Calculations on CoNiAl₂ [Cmmm] (biaxially strained by -0.5% in the (001) plane) with GGA-PBE yield a calculated band-gap energy of 0.00 eV.